Simulation summary

compound  space group  case  functional  result
SnSiO4  Cc  +4.5% shear, axes [001] and [010]  PET-MAD-S 1.6 (machine-learned potential)  E_strained − E_unstrained 2.230 meV per atom; shear stress 0.786 GPa
MgSc2GeN4  I-42m  uniaxial [100] strain of -1%  MACE-MPA-0 (machine-learned potential)  E_strained − E_unstrained 0.316 meV per atom; applied uniaxial stress (σ > 0 for tension) -0.753 GPa